| formula | symmetry | system | theory | remark | result |
|---|---|---|---|---|---|
| cobalt nickel indium antimonide CoNiInSb | P2$_1$ | (100) slab, 9.7 Å film | HSE12s | - | density of states within about 0.2 eV of the Fermi energy 0.304 states/eV per atom |
| Cu$_8$Sn intermetallic | I4/mmm | (100) slab, 7.8 Å film | r2SCAN meta-GGA | doubtful | density of states within about 0.2 eV of the Fermi energy 0.323 states/eV per atom |
| niobium selenide Nb$_2$Se | P4/nmm | two-dimensional (2D) nanosheet, 1 layer | rev-vdW-DF2 | - | density of states within about 0.2 eV of the Fermi energy 0.695 states/eV per atom |
| platinum boride Pt$_2$B | Fddd | (010) slab, 4.3 Å film | r2SCAN meta-GGA | doubtful | density of states within about 0.2 eV of the Fermi energy 0.625 states/eV per atom |
| Pd$_2$Au$_5$Ag$_2$ intermetallic | C2/m | (100) slab, 8.5 Å film | r2SCAN meta-GGA | - | density of states within about 0.2 eV of the Fermi energy 0.250 states/eV per atom |
| magnesium indium nitride Mg$_6$In$_2$N | Fm$\bar{3}$m | - | HSE06 hybrid DFT | - | density of states within about 0.2 eV of the Fermi energy 0.394 states/eV per atom |
| Sc2SiSe | R-3m | (10-10) surface, 10.9 Å film | r2SCAN meta-GGA | - | density of states within about 0.2 eV of the Fermi energy 0.445 states/eV per atom |
| Pt$_8$Al intermetallic | I4/mmm | (100) slab, 12.4 Å film | SG4 | - | density of states within about 0.2 eV of the Fermi energy 1.163 states/eV per atom |
| Ti$_4$InGeN$_2$ | P$\bar{6}$m2 | (11$\bar{2}$0) slab, 6.0 Å film | vdW-DF3-opt1 | - | density of states within about 0.2 eV of the Fermi energy 0.611 states/eV per atom |
| rhodium nickel phosphide RhNiP | P$\bar{6}$2m | (10$\bar{1}$0) slab, 10.2 Å film | optB88-vdW | - | density of states within about 0.2 eV of the Fermi energy 0.684 states/eV per atom |
| MgSc$_5$Ni$_4$ intermetallic | P4/mmm | - | SG4 | - | density of states within about 0.2 eV of the Fermi energy 0.751 states/eV per atom |
| V3B3C | Cmcm | (001) surface, 5.9 Å film | HSE06 hybrid DFT | - | density of states within about 0.2 eV of the Fermi energy 0.282 states/eV per atom |
| Pd6CuAs | I4/mmm | - | GGA-PBEsol | - | density of states within about 0.2 eV of the Fermi energy 0.593 states/eV per atom; G$_{Hill}$ 48.77 GPa; modulus of elasticity (Hill average) 134.8 GPa; elastic stiffness constant C$_{11}$ 256.7 GPa; elastic stiffness constant C$_{12}$ 128.5 GPa; elastic stiffness constant C$_{13}$ 181.6 GPa |
| orthorhombic YPdAl | - | (001) slab, 7.7 Å film | HSE06 hybrid DFT | - | density of states within about 0.2 eV of the Fermi energy 0.623 states/eV per atom |
| hafnium nickel germanide Hf$_2$NiGe$_2$ | C2/m | (010) slab, 5.9 Å film | DFT-LDA | - | density of states within about 0.2 eV of the Fermi energy 0.840 states/eV per atom |
| VCu2 | - | (101) film, about 10 Å thick ({331} on the underlying cubic axes), with Ni for the outermost Cu | r2SCAN meta-GGA | - | density of states within about 0.2 eV of the Fermi energy 1.059 states/eV per atom |
| MgAg$_3$Zn$_3$ intermetallic | P6$_3$/m | (0001) slab, 9.0 Å film | r²SCAN+D4 | - | density of states within about 0.2 eV of the Fermi energy 0.381 states/eV per atom |
| Pd4P | I41/a | (110) surface, 5.4 Å film | HSE06 hybrid DFT | - | density of states within about 0.2 eV of the Fermi energy 0.271 states/eV per atom |
| VNi$_2$Al$_3$ intermetallic | P4/mmm | (110) slab, 3.9 Å film | GGA-PBEsol | - | density of states within about 0.2 eV of the Fermi energy 0.745 states/eV per atom |
| Pt$_3$Cu$_2$ intermetallic | R$\bar{3}$m | (10$\bar{1}$1) slab, 9.4 Å film | DFT-LDA | - | density of states within about 0.2 eV of the Fermi energy 1.044 states/eV per atom |
| hafnium titanium nitride HfTi$_2$N$_2$ | Immm | (010) slab, 4.1 Å film | r2SCAN meta-GGA | - | density of states within about 0.2 eV of the Fermi energy 0.733 states/eV per atom |
| TiCu2Ga | Fm-3m | (110) surface, 8.4 Å film | r2SCAN meta-GGA | - | density of states within about 0.2 eV of the Fermi energy 0.544 states/eV per atom |
| palladium tin germanide Pd$_7$SnGe$_2$ | I4/mmm | (100) slab, 8.0 Å film | HISS | - | density of states within about 0.2 eV of the Fermi energy 0.350 states/eV per atom |
| Ba2PdSn6 | P-3m1 | (10-10) surface, 11.9 Å film | r2SCAN meta-GGA | doubtful | density of states within about 0.2 eV of the Fermi energy 0.298 states/eV per atom |